Relaxed structures from a DFT study of the etch step (*O)SiF3 + PF3(g) → *OPF2 + SiF4(g) (PF3 breaking the last Si-O back bond; once the site has reacted with 1 HF) on α-quartz SiO2(0001) with 9.7 geminal silanols per nm²

They can include metastable forms, forms that only their symmetry keeps from distorting, and reference structures, such as a clean host or a free molecule. Many lattices were held, and may come from another functional. Learned potentials proposed many of the starting structures, and made any amorphous part.

A slab (6 F, 27 H, 82 O, 1 P and 35 Si atoms), relaxed in r2SCAN+rVV10 with the first 56 atoms held:
151
Lattice="12.8783 0 0 -6.4392 11.153 0 0 0 25" pbc="T T F"
O 4.898 0.035 6
H 0.004 0.703 6.009
O 0.299 1.628 6
H 8.283 2.296 6.009
O 8.578 3.221 6
H 3.683 3.89 6.009
O 3.978 4.815 6
H -0.916 5.483 6.009
O -0.621 6.408 6
H 7.363 7.076 6.009
O 7.658 8.001 6
H 2.764 8.669 6.009
O 3.058 9.595 6
H -1.836 10.263 6.009
H 6.634 0.006 6.192
H 2.035 1.599 6.192
H 10.314 3.192 6.192
H 5.714 4.786 6.192
H 1.115 6.379 6.192
H -3.484 7.972 6.192
H 4.794 9.565 6.192
O 7.541 0.274 6.441
O 2.942 1.867 6.441
O -1.658 3.46 6.441
O 6.621 5.053 6.441
O 2.022 6.647 6.441
O -2.578 8.24 6.441
O 5.701 9.833 6.441
Si 4.106 0.968 7.098
Si -0.493 2.562 7.098
Si 7.786 4.155 7.098
Si 3.187 5.748 7.098
Si -1.413 7.341 7.098
Si 6.866 8.935 7.098
Si 2.267 10.528 7.098
O 9.677 0.513 7.697
O 5.077 2.107 7.697
O 0.478 3.7 7.697
O 8.757 5.293 7.697
O 4.157 6.887 7.697
O -0.442 8.48 7.697
O -5.042 10.073 7.697
O -0.869 1.538 8.291
O 7.41 3.131 8.291
O 2.81 4.724 8.291
O -1.789 6.317 8.291
O 6.49 7.911 8.291
O 1.891 9.504 8.291
O -2.709 11.097 8.291
Si 10.744 0.739 8.89
Si 6.144 2.333 8.89
Si 1.545 3.926 8.89
Si -3.054 5.519 8.89
Si 5.225 7.113 8.89
Si 0.625 8.706 8.89
Si -3.974 10.299 8.89
O 6.622 0.912 9.481
O 2.054 2.528 9.521
O 10.307 4.101 9.476
O 5.7 5.693 9.483
O 1.097 7.297 9.515
O -3.48 8.888 9.483
O 4.808 10.474 9.473
O 10.031 1.561 10.074
O 5.471 3.162 10.1
O 0.849 4.769 10.083
O 9.147 6.383 10.097
O 4.498 7.931 10.069
O -0.077 9.544 10.086
O -4.645 11.145 10.094
Si 4.438 9.428 10.648
Si 1.755 1.478 10.718
Si 9.971 3.056 10.662
Si 5.414 4.66 10.692
Si 0.83 6.251 10.72
Si -3.738 7.881 10.72
Si -0.128 11.038 10.69
O 2.953 9.692 11.215
O 4.856 0.13 11.345
O 0.27 1.713 11.318
O 8.491 3.287 11.253
O 3.951 4.839 11.346
O -0.602 6.469 11.434
O 7.731 8.208 11.446
O -1.815 3.254 11.833
O 6.538 4.923 11.824
O 1.971 6.456 11.849
O -2.578 8.105 11.824
O 7.411 0.1 11.857
O 2.844 1.67 11.909
O 5.493 9.58 11.851
Si -0.476 2.608 12.439
Si 7.848 4.2 12.423
Si 2.322 10.578 12.412
Si 4.174 0.996 12.529
Si 3.248 5.722 12.504
Si -1.33 7.39 12.545
Si 6.856 9.041 12.518
O 9.82 0.537 12.894
O 0.51 3.778 12.936
O 8.956 5.266 12.915
O -5.21 10.356 13.046
O 5.21 2.078 13.118
O 4.309 6.798 13.051
O -0.297 8.478 13.15
H -5.812 10.988 13.472
O -0.836 1.677 13.721
O 7.45 3.325 13.708
O 2.01 9.639 13.689
O 3.811 0.003 13.766
O 2.786 4.803 13.756
O -1.845 6.546 13.825
O 6.496 8.088 13.778
Si 10.749 0.807 14.203
Si 1.46 4.019 14.228
Si 6.262 2.409 14.327
Si -3.047 5.547 14.255
Si 5.254 7.195 14.302
Si 0.805 8.766 14.305
F -3.633 8.873 14.623
O 5.004 10.658 14.83
O 7.093 1.133 14.88
O 1.977 2.633 14.89
O -2.267 4.287 14.893
O 1.527 7.465 14.935
Si -3.38 10.406 14.93
O 5.888 5.875 15.014
H 10.211 3.413 15.103
H 1.081 6.611 15.139
H 4.579 9.819 15.098
H 6.739 0.271 15.181
H 8.905 1.53 15.228
O 9.869 1.714 15.238
H 6.846 5.895 15.198
H 1.336 2.04 15.296
H -0.343 4.791 15.282
O 0.618 4.964 15.269
H -4.132 7.173 15.303
H 3.393 7.837 15.337
O 4.341 8.073 15.332
H 5.413 4.137 15.423
O 8.825 6.213 15.36
O 5.516 3.174 15.531
O 0.156 9.728 15.455
F -4.67 11.078 15.523
H -0.668 9.517 15.908
F -2.395 10.31 16.171
F 3.52 1.736 17.255
P 3.084 3.212 17.587
F 1.548 2.901 17.817
F 3.506 3.192 19.106

A slab (6 F, 27 H, 82 O, 1 P and 35 Si atoms), relaxed in r2SCAN+rVV10 with the first 56 atoms held:
151
Lattice="12.8783 0 0 -6.4392 11.153 0 0 0 25" pbc="T T F"
O 4.898 0.035 6
H 0.004 0.703 6.009
O 0.299 1.628 6
H 8.283 2.296 6.009
O 8.578 3.221 6
H 3.683 3.89 6.009
O 3.978 4.815 6
H -0.916 5.483 6.009
O -0.621 6.408 6
H 7.363 7.076 6.009
O 7.658 8.001 6
H 2.764 8.669 6.009
O 3.058 9.595 6
H -1.836 10.263 6.009
H 6.634 0.006 6.192
H 2.035 1.599 6.192
H 10.314 3.192 6.192
H 5.714 4.786 6.192
H 1.115 6.379 6.192
H -3.484 7.972 6.192
H 4.794 9.565 6.192
O 7.541 0.274 6.441
O 2.942 1.867 6.441
O -1.658 3.46 6.441
O 6.621 5.053 6.441
O 2.022 6.647 6.441
O -2.578 8.24 6.441
O 5.701 9.833 6.441
Si 4.106 0.968 7.098
Si -0.493 2.562 7.098
Si 7.786 4.155 7.098
Si 3.187 5.748 7.098
Si -1.413 7.341 7.098
Si 6.866 8.935 7.098
Si 2.267 10.528 7.098
O 9.677 0.513 7.697
O 5.077 2.107 7.697
O 0.478 3.7 7.697
O 8.757 5.293 7.697
O 4.157 6.887 7.697
O -0.442 8.48 7.697
O -5.042 10.073 7.697
O -0.869 1.538 8.291
O 7.41 3.131 8.291
O 2.81 4.724 8.291
O -1.789 6.317 8.291
O 6.49 7.911 8.291
O 1.891 9.504 8.291
O -2.709 11.097 8.291
Si 10.744 0.739 8.89
Si 6.144 2.333 8.89
Si 1.545 3.926 8.89
Si -3.054 5.519 8.89
Si 5.225 7.113 8.89
Si 0.625 8.706 8.89
Si -3.974 10.299 8.89
O 10.403 4.103 9.404
O -3.499 8.859 9.412
O 2.092 2.533 9.516
O 5.679 5.695 9.497
O 1.08 7.302 9.544
O 4.812 10.473 9.451
O 6.496 0.912 9.567
O 10.009 1.559 10.055
O 5.477 3.181 10.096
O 0.859 4.756 10.083
O 9.121 6.356 10.085
O 4.547 7.942 10.094
O -0.086 9.559 10.094
O -4.571 11.146 10.138
Si 10.003 3.076 10.58
Si 1.844 1.498 10.736
Si 5.408 4.662 10.71
Si 0.842 6.228 10.737
Si -3.667 7.866 10.67
Si 4.512 9.447 10.659
Si -0.145 11.019 10.792
O 8.513 3.444 11.049
O 0.362 1.733 11.343
O 3.061 9.684 11.302
O 3.957 4.789 11.401
O -0.57 6.36 11.491
O 7.864 8.222 11.483
O -2.403 8.086 11.617
O 4.932 0.053 11.697
O 7.506 0.118 11.827
O -1.82 3.211 11.785
O 6.535 4.942 11.843
O 1.998 6.427 11.849
O 5.667 9.68 11.762
O 2.964 1.705 11.91
Si 7.937 4.291 12.292
Si -0.462 2.63 12.404
Si 2.39 10.609 12.448
Si 3.225 5.66 12.55
Si -1.269 7.4 12.514
Si 6.916 9.001 12.507
Si 4.219 1.092 12.735
O 9.004 5.387 12.798
O 9.88 0.587 12.907
O 0.439 3.873 12.879
O -0.164 8.446 13.048
O 4.26 6.718 13.148
O 5.355 2.129 13.263
O -5.16 10.263 13.259
O 7.744 3.271 13.508
O -0.774 1.713 13.707
O 6.425 8.013 13.654
F -2.91 9.39 13.689
O 2.046 9.704 13.737
H -5.839 10.822 13.691
O 2.719 4.739 13.79
O -1.878 6.671 13.824
O 3.549 0.609 14.244
Si 10.83 0.825 14.203
Si 1.298 4.117 14.225
Si -3.045 5.607 14.185
Si 6.615 2.445 14.295
Si 5.239 7.178 14.34
Si 0.794 8.845 14.294
O -2.219 4.324 14.731
O 5.116 10.646 14.733
O 7.414 1.121 14.773
Si -3.815 10.052 14.847
O 1.585 2.711 14.98
H 10.265 3.478 15.031
O 1.514 7.606 15.043
H 6.962 0.319 15.119
H 0.864 2.079 15.099
O 5.957 5.934 15.102
H 4.695 9.83 15.074
H -0.461 4.992 15.223
O 0.499 5.168 15.182
H 6.931 6 15.209
H 1.054 6.751 15.206
H 9.047 1.503 15.3
O 10.013 1.7 15.303
O 8.798 6.14 15.316
O 4.365 8.113 15.349
F -4.576 8.682 15.305
O 0.003 9.846 15.305
H 5.901 4.251 15.422
H 8.726 7.11 15.415
H 3.404 7.934 15.353
F -4.918 11.036 15.492
P 3.845 1.804 15.59
O 6.145 3.314 15.565
H -0.922 9.732 15.577
F -2.7 9.982 16.028
F 5.108 0.996 16.114
F 2.939 1.308 16.757

A slab (6 F, 27 H, 82 O, 1 P and 35 Si atoms), relaxed in r2SCAN+rVV10 with the first 56 atoms held:
151
Lattice="12.8783 0 0 -6.4392 11.153 0 0 0 25" pbc="T T F"
O 4.898 0.035 6
H 0.004 0.703 6.009
O 0.299 1.628 6
H 8.283 2.296 6.009
O 8.578 3.221 6
H 3.683 3.89 6.009
O 3.978 4.815 6
H -0.916 5.483 6.009
O -0.621 6.408 6
H 7.363 7.076 6.009
O 7.658 8.001 6
H 2.764 8.669 6.009
O 3.058 9.595 6
H -1.836 10.263 6.009
H 6.634 0.006 6.192
H 2.035 1.599 6.192
H 10.314 3.192 6.192
H 5.714 4.786 6.192
H 1.115 6.379 6.192
H -3.484 7.972 6.192
H 4.794 9.565 6.192
O 7.541 0.274 6.441
O 2.942 1.867 6.441
O -1.658 3.46 6.441
O 6.621 5.053 6.441
O 2.022 6.647 6.441
O -2.578 8.24 6.441
O 5.701 9.833 6.441
Si 4.106 0.968 7.098
Si -0.493 2.562 7.098
Si 7.786 4.155 7.098
Si 3.187 5.748 7.098
Si -1.413 7.341 7.098
Si 6.866 8.935 7.098
Si 2.267 10.528 7.098
O 9.677 0.513 7.697
O 5.077 2.107 7.697
O 0.478 3.7 7.697
O 8.757 5.293 7.697
O 4.157 6.887 7.697
O -0.442 8.48 7.697
O -5.042 10.073 7.697
O -0.869 1.538 8.291
O 7.41 3.131 8.291
O 2.81 4.724 8.291
O -1.789 6.317 8.291
O 6.49 7.911 8.291
O 1.891 9.504 8.291
O -2.709 11.097 8.291
Si 10.744 0.739 8.89
Si 6.144 2.333 8.89
Si 1.545 3.926 8.89
Si -3.054 5.519 8.89
Si 5.225 7.113 8.89
Si 0.625 8.706 8.89
Si -3.974 10.299 8.89
O 10.406 4.103 9.393
O -3.468 8.866 9.41
O 2.083 2.53 9.511
O 5.687 5.703 9.511
O 1.081 7.301 9.544
O 4.819 10.487 9.488
O 6.5 0.912 9.564
O 9.993 1.562 10.043
O 5.47 3.183 10.089
O 0.842 4.752 10.076
O 9.14 6.369 10.092
O 4.528 7.941 10.082
O -0.093 9.556 10.091
O -4.576 11.144 10.14
Si 9.993 3.079 10.567
Si 1.841 1.501 10.737
Si 5.397 4.659 10.713
Si 0.813 6.224 10.727
Si -3.657 7.883 10.671
Si 4.485 9.436 10.667
Si -0.158 11.019 10.785
O 8.505 3.47 11.025
O 3.024 9.669 11.286
O 0.36 1.731 11.353
O 3.935 4.794 11.379
O -0.615 6.375 11.45
O 7.853 8.28 11.431
O 4.918 0.056 11.681
O -2.442 8.115 11.681
O 7.488 0.109 11.829
O -1.834 3.208 11.772
O 5.606 9.604 11.822
O 2.969 1.723 11.892
O 6.512 4.922 11.863
O 1.947 6.398 11.864
Si 7.933 4.29 12.287
Si -0.479 2.63 12.403
Si 2.364 10.587 12.445
Si 3.179 5.62 12.544
Si -1.289 7.382 12.521
Si 6.864 8.891 12.515
Si 4.238 1.126 12.718
O 8.981 5.405 12.797
O 9.869 0.555 12.895
O 0.404 3.879 12.89
O -0.184 8.422 13.064
O 5.404 2.177 13.17
O 4.182 6.687 13.173
O 7.792 3.25 13.495
O -5.393 10.094 13.51
O 6.457 7.754 13.556
O -0.817 1.727 13.707
O 2.036 9.672 13.732
O 2.706 4.675 13.773
O -1.869 6.621 13.826
F -3.315 9.081 13.906
H 6.68 10.519 13.934
O 3.631 0.626 14.203
Si 10.811 0.815 14.187
Si 6.64 2.414 14.244
Si 1.287 4.066 14.232
Si -3.055 5.576 14.184
Si 5.217 7.085 14.33
Si 0.8 8.796 14.297
O 7.407 1.056 14.688
O -2.241 4.273 14.702
O 5.141 10.635 14.691
O 1.582 2.651 14.95
H 10.222 3.453 15.033
O 1.549 7.555 15.011
Si -4.216 9.765 15.048
H 4.739 9.799 15.023
H 6.936 0.298 15.093
H 0.871 2.017 15.097
O 0.52 5.119 15.217
O 5.842 5.836 15.157
H 1.092 6.705 15.207
H 9.013 1.427 15.289
O 9.979 1.618 15.323
H -0.443 4.967 15.254
H 6.812 5.859 15.276
O 8.798 6.058 15.347
H 3.463 7.981 15.331
O 4.428 8.137 15.302
O 0.01 9.765 15.341
P 3.897 1.682 15.533
H 5.817 4.104 15.465
H 8.627 7.001 15.495
O 6.218 3.222 15.568
H -0.923 9.657 15.572
F -5.078 10.985 15.618
F 7.841 8.52 15.655
F 5.124 0.83 16.106
F -2.998 9.82 16.105
F 2.942 1.194 16.668

A slab (6 F, 27 H, 82 O, 1 P and 35 Si atoms), relaxed in r2SCAN+rVV10 with the first 56 atoms held:
151
Lattice="12.8783 0 0 -6.4392 11.153 0 0 0 25" pbc="T T F"
O 4.898 0.035 6
H 0.004 0.703 6.009
O 0.299 1.628 6
H 8.283 2.296 6.009
O 8.578 3.221 6
H 3.683 3.89 6.009
O 3.978 4.815 6
H -0.916 5.483 6.009
O -0.621 6.408 6
H 7.363 7.076 6.009
O 7.658 8.001 6
H 2.764 8.669 6.009
O 3.058 9.595 6
H -1.836 10.263 6.009
H 6.634 0.006 6.192
H 2.035 1.599 6.192
H 10.314 3.192 6.192
H 5.714 4.786 6.192
H 1.115 6.379 6.192
H -3.484 7.972 6.192
H 4.794 9.565 6.192
O 7.541 0.274 6.441
O 2.942 1.867 6.441
O -1.658 3.46 6.441
O 6.621 5.053 6.441
O 2.022 6.647 6.441
O -2.578 8.24 6.441
O 5.701 9.833 6.441
Si 4.106 0.968 7.098
Si -0.493 2.562 7.098
Si 7.786 4.155 7.098
Si 3.187 5.748 7.098
Si -1.413 7.341 7.098
Si 6.866 8.935 7.098
Si 2.267 10.528 7.098
O 9.677 0.513 7.697
O 5.077 2.107 7.697
O 0.478 3.7 7.697
O 8.757 5.293 7.697
O 4.157 6.887 7.697
O -0.442 8.48 7.697
O -5.042 10.073 7.697
O -0.869 1.538 8.291
O 7.41 3.131 8.291
O 2.81 4.724 8.291
O -1.789 6.317 8.291
O 6.49 7.911 8.291
O 1.891 9.504 8.291
O -2.709 11.097 8.291
Si 10.744 0.739 8.89
Si 6.144 2.333 8.89
Si 1.545 3.926 8.89
Si -3.054 5.519 8.89
Si 5.225 7.113 8.89
Si 0.625 8.706 8.89
Si -3.974 10.299 8.89
O 6.617 0.913 9.485
O 2.052 2.531 9.532
O 10.318 4.099 9.467
O 5.703 5.693 9.483
O 1.092 7.298 9.519
O -3.48 8.883 9.472
O 4.791 10.467 9.463
O 10.04 1.563 10.081
O 5.472 3.163 10.103
O 0.842 4.772 10.078
O 9.148 6.369 10.098
O 4.49 7.929 10.067
O -0.064 9.55 10.094
O -4.64 11.146 10.092
Si 4.439 9.427 10.65
Si 1.757 1.474 10.727
Si 9.994 3.063 10.662
Si 5.415 4.662 10.693
Si 0.818 6.25 10.721
Si -3.764 7.873 10.702
Si -0.105 11.042 10.702
O 2.962 9.688 11.245
O 0.277 1.709 11.331
O 8.519 3.309 11.263
O 3.953 4.849 11.348
O 4.888 0.123 11.389
O -0.619 6.473 11.43
O 7.671 8.156 11.366
O 7.448 0.133 11.85
O -1.789 3.266 11.829
O 6.538 4.916 11.83
O -2.616 8.105 11.819
O 5.506 9.598 11.832
O 2.862 1.67 11.908
O 1.959 6.452 11.853
Si -0.455 2.616 12.449
Si 7.855 4.21 12.427
Si 2.344 10.598 12.429
Si 4.189 1.011 12.54
Si 3.252 5.74 12.502
Si -1.346 7.417 12.525
Si 6.875 9.035 12.472
O 9.86 0.534 12.925
O 0.549 3.785 12.921
O 8.937 5.298 12.939
O -5.081 10.273 12.93
O 4.307 6.823 13.042
O -0.29 8.504 13.092
O 5.204 2.097 13.156
O 7.471 3.32 13.707
O 1.984 9.692 13.72
O 3.787 0 13.786
O -0.829 1.741 13.761
O 2.808 4.827 13.767
O -1.848 6.598 13.832
O 6.489 8.122 13.751
H -5.326 10.671 13.773
Si 10.78 0.84 14.232
Si 1.477 4.044 14.225
Si -3.032 5.574 14.246
Si 5.254 7.241 14.288
Si 0.779 8.785 14.277
Si 6.269 2.443 14.352
O 7.079 1.154 14.918
O 1.981 2.675 14.929
O -2.2 4.332 14.874
O 1.504 7.489 14.91
O 5.022 10.72 14.929
O 5.904 5.94 15.027
H 10.275 3.456 15.083
H 6.872 5.993 15.147
H 1.067 6.623 15.093
H 4.605 9.858 15.128
H 6.702 0.311 15.228
H 8.924 1.581 15.235
O 9.883 1.775 15.239
H -0.357 4.822 15.203
O 0.604 4.999 15.236
P 3.597 0.012 15.349
H 1.301 2.083 15.267
O 8.784 6.207 15.318
H 3.373 7.886 15.281
O 4.322 8.114 15.308
H 5.449 4.197 15.436
O 0.054 9.696 15.438
F 1.994 0.022 15.456
O 5.54 3.233 15.546
F -2.749 9.568 15.587
H -0.757 9.342 15.817
H 9.098 6.455 16.194
F 7.027 8.801 16.599
F -3.94 7.639 17.811
Si -5.019 8.78 17.913
F -4.283 10.137 18.136
F 6.938 8.483 19.133

A slab (6 F, 27 H, 82 O, 1 P and 35 Si atoms), relaxed in r2SCAN+rVV10 with the first 56 atoms held:
151
Lattice="12.8783 0 0 -6.4392 11.153 0 0 0 25" pbc="T T F"
O 4.898 0.035 6
H 0.004 0.703 6.009
O 0.299 1.628 6
H 8.283 2.296 6.009
O 8.578 3.221 6
H 3.683 3.89 6.009
O 3.978 4.815 6
H -0.916 5.483 6.009
O -0.621 6.408 6
H 7.363 7.076 6.009
O 7.658 8.001 6
H 2.764 8.669 6.009
O 3.058 9.595 6
H -1.836 10.263 6.009
H 6.634 0.006 6.192
H 2.035 1.599 6.192
H 10.314 3.192 6.192
H 5.714 4.786 6.192
H 1.115 6.379 6.192
H -3.484 7.972 6.192
H 4.794 9.565 6.192
O 7.541 0.274 6.441
O 2.942 1.867 6.441
O -1.658 3.46 6.441
O 6.621 5.053 6.441
O 2.022 6.647 6.441
O -2.578 8.24 6.441
O 5.701 9.833 6.441
Si 4.106 0.968 7.098
Si -0.493 2.562 7.098
Si 7.786 4.155 7.098
Si 3.187 5.748 7.098
Si -1.413 7.341 7.098
Si 6.866 8.935 7.098
Si 2.267 10.528 7.098
O 9.677 0.513 7.697
O 5.077 2.107 7.697
O 0.478 3.7 7.697
O 8.757 5.293 7.697
O 4.157 6.887 7.697
O -0.442 8.48 7.697
O -5.042 10.073 7.697
O -0.869 1.538 8.291
O 7.41 3.131 8.291
O 2.81 4.724 8.291
O -1.789 6.317 8.291
O 6.49 7.911 8.291
O 1.891 9.504 8.291
O -2.709 11.097 8.291
Si 10.744 0.739 8.89
Si 6.144 2.333 8.89
Si 1.545 3.926 8.89
Si -3.054 5.519 8.89
Si 5.225 7.113 8.89
Si 0.625 8.706 8.89
Si -3.974 10.299 8.89
O 6.629 0.91 9.478
O 2.052 2.522 9.51
O 10.297 4.107 9.501
O 5.705 5.692 9.474
O 1.086 7.288 9.5
O -3.483 8.887 9.482
O 4.799 10.469 9.462
O 10.049 1.569 10.085
O 5.48 3.162 10.104
O 0.854 4.763 10.091
O 9.14 6.385 10.094
O 4.507 7.932 10.076
O -0.067 9.536 10.089
O -4.655 11.137 10.089
Si 1.742 1.471 10.701
Si 9.997 3.06 10.698
Si 5.435 4.664 10.69
Si 0.83 6.251 10.715
Si -3.736 7.881 10.721
Si 4.448 9.434 10.652
Si -0.126 11.031 10.68
O 2.967 9.699 11.233
O 4.836 0.1 11.292
O 0.26 1.692 11.302
O 8.534 3.276 11.341
O 3.974 4.846 11.349
O -0.59 6.458 11.452
O 7.743 8.218 11.464
O -1.759 3.267 11.843
O 6.571 4.932 11.808
O 1.987 6.475 11.822
O -2.562 8.102 11.805
O 5.524 9.619 11.833
O 7.397 0.093 11.861
O 2.829 1.652 11.895
Si 2.314 10.58 12.422
Si 4.15 0.942 12.484
Si -0.446 2.576 12.459
Si 7.857 4.221 12.472
Si 3.274 5.767 12.478
Si 6.862 9.054 12.529
Si -1.328 7.391 12.552
O 9.79 0.555 12.916
O 0.62 3.665 12.981
O 8.956 5.277 12.988
O 4.335 6.849 13.005
O 5.199 2.023 13.056
O -0.3 8.499 13.131
O -5.201 10.38 13.066
H -5.819 11.048 13.407
O -0.817 1.612 13.71
O 7.376 3.363 13.749
O 2.001 9.645 13.702
O -2.643 11.109 13.721
O 2.823 4.881 13.758
O -1.83 6.564 13.84
O 6.472 8.134 13.79
Si 10.745 0.788 14.214
Si 6.194 2.406 14.282
Si 1.551 4.023 14.254
Si -2.986 5.521 14.304
Si 5.264 7.194 14.293
Si 0.778 8.787 14.308
F -3.738 8.787 14.461
O -2.066 4.258 14.778
Si -3.488 10.299 14.792
O 4.961 10.621 14.836
O 7.039 1.198 14.94
O 6.039 5.931 14.946
O 1.486 7.478 14.943
O 2.281 2.744 14.956
H 10.394 3.436 15.112
H 1.04 6.629 15.149
H 4.532 9.787 15.109
H 6.707 0.321 15.226
H -0.325 4.723 15.213
H 5.623 5.09 15.208
H 8.947 1.591 15.267
O 9.914 1.729 15.261
H 4.318 3.106 15.276
O 0.64 4.901 15.284
H 3.375 7.791 15.322
O 4.324 8.016 15.347
O 5.278 3.243 15.358
H 8.029 6.149 15.365
O 0.115 9.759 15.44
H 1.776 2.091 15.453
O 8.978 6.027 15.526
F -4.681 11.087 15.468
H -0.742 9.566 15.84
F -2.503 10.156 16.053
F 5.679 0.757 17.588
P 4.292 1.444 17.873
F 4.82 2.606 18.784
F 3.819 0.475 19.015

A slab (6 F, 27 H, 82 O, 1 P and 35 Si atoms), relaxed in r2SCAN+rVV10 with the first 56 atoms held:
151
Lattice="12.8783 0 0 -6.4392 11.153 0 0 0 25" pbc="T T F"
O 4.898 0.035 6
H 0.004 0.703 6.009
O 0.299 1.628 6
H 8.283 2.296 6.009
O 8.578 3.221 6
H 3.683 3.89 6.009
O 3.978 4.815 6
H -0.916 5.483 6.009
O -0.621 6.408 6
H 7.363 7.076 6.009
O 7.658 8.001 6
H 2.764 8.669 6.009
O 3.058 9.595 6
H -1.836 10.263 6.009
H 6.634 0.006 6.192
H 2.035 1.599 6.192
H 10.314 3.192 6.192
H 5.714 4.786 6.192
H 1.115 6.379 6.192
H -3.484 7.972 6.192
H 4.794 9.565 6.192
O 7.541 0.274 6.441
O 2.942 1.867 6.441
O -1.658 3.46 6.441
O 6.621 5.053 6.441
O 2.022 6.647 6.441
O -2.578 8.24 6.441
O 5.701 9.833 6.441
Si 4.106 0.968 7.098
Si -0.493 2.562 7.098
Si 7.786 4.155 7.098
Si 3.187 5.748 7.098
Si -1.413 7.341 7.098
Si 6.866 8.935 7.098
Si 2.267 10.528 7.098
O 9.677 0.513 7.697
O 5.077 2.107 7.697
O 0.478 3.7 7.697
O 8.757 5.293 7.697
O 4.157 6.887 7.697
O -0.442 8.48 7.697
O -5.042 10.073 7.697
O -0.869 1.538 8.291
O 7.41 3.131 8.291
O 2.81 4.724 8.291
O -1.789 6.317 8.291
O 6.49 7.911 8.291
O 1.891 9.504 8.291
O -2.709 11.097 8.291
Si 10.744 0.739 8.89
Si 6.144 2.333 8.89
Si 1.545 3.926 8.89
Si -3.054 5.519 8.89
Si 5.225 7.113 8.89
Si 0.625 8.706 8.89
Si -3.974 10.299 8.89
O 6.629 0.913 9.479
O 2.058 2.526 9.514
O 10.32 4.105 9.479
O 5.702 5.693 9.483
O 1.088 7.295 9.519
O -3.49 8.883 9.479
O 4.796 10.469 9.464
O 10.038 1.565 10.078
O 5.476 3.16 10.104
O 0.846 4.764 10.082
O 9.14 6.378 10.097
O 4.507 7.932 10.075
O -0.073 9.547 10.086
O -4.642 11.142 10.095
Si 1.752 1.479 10.708
Si 9.99 3.062 10.669
Si 5.417 4.66 10.693
Si 0.819 6.245 10.721
Si -3.739 7.876 10.718
Si 4.446 9.432 10.652
Si -0.123 11.04 10.687
O 2.967 9.688 11.242
O 4.859 0.14 11.334
O 0.266 1.702 11.303
O 8.513 3.308 11.261
O 3.95 4.835 11.339
O -0.611 6.45 11.44
O 7.736 8.203 11.458
O -1.792 3.249 11.838
O 6.538 4.918 11.83
O 1.961 6.445 11.848
O -2.565 8.105 11.8
O 5.526 9.621 11.828
O 7.41 0.102 11.86
O 2.835 1.667 11.906
Si -0.46 2.59 12.446
Si 7.852 4.205 12.435
Si 2.317 10.576 12.427
Si 4.143 0.957 12.53
Si 3.246 5.721 12.494
Si -1.34 7.38 12.548
Si 6.854 9.034 12.523
O 9.803 0.545 12.917
O 0.561 3.723 12.952
O 8.939 5.265 12.968
O 4.301 6.811 13.023
O -0.302 8.477 13.129
O -5.2 10.355 13.069
O 5.164 2.032 13.172
H -5.815 11.038 13.388
O -0.809 1.619 13.704
O 7.435 3.271 13.677
O 1.987 9.651 13.71
O -2.684 11.082 13.72
O 2.811 4.806 13.759
O -1.853 6.551 13.83
O 6.449 8.112 13.776
Si 10.764 0.779 14.209
Si 1.5 4 14.247
Si 6.263 2.367 14.313
Si -3.006 5.504 14.288
Si 5.24 7.179 14.293
Si 0.768 8.779 14.308
F -3.768 8.72 14.371
Si -3.554 10.233 14.741
O -2.088 4.244 14.767
O 4.991 10.612 14.82
O 2.058 2.643 14.935
O 7.089 1.144 14.971
O 6.015 5.923 14.957
O 1.488 7.486 14.957
H 10.376 3.42 15.1
H 1.053 6.622 15.139
H 4.559 9.78 15.096
H 6.748 0.253 15.217
H -0.335 4.773 15.214
H 5.602 5.065 15.17
H 8.965 1.542 15.269
O 9.93 1.701 15.27
H 1.445 2.026 15.347
O 0.629 4.948 15.26
H 8.006 6.15 15.334
H 3.362 7.803 15.322
O 4.314 8.023 15.343
O 0.077 9.748 15.432
O 5.47 3.248 15.452
O 8.947 5.992 15.512
F -4.747 10.966 15.472
H -0.825 9.592 15.747
F -2.56 10.046 15.999
H 5.775 3.13 16.357
F 5.164 1.028 17.405
P 3.714 1.498 17.835
F 4.118 2.985 18.175
F 3.758 0.933 19.299
